First-principles data

Ba3AlN3 [P63/m, no. 176], neutral interstitial aluminum, 42-atom cell | MS0 | net spin magnetisation per cell 1 μB | largest local spin magnetic moment μ_spin 0.077 μB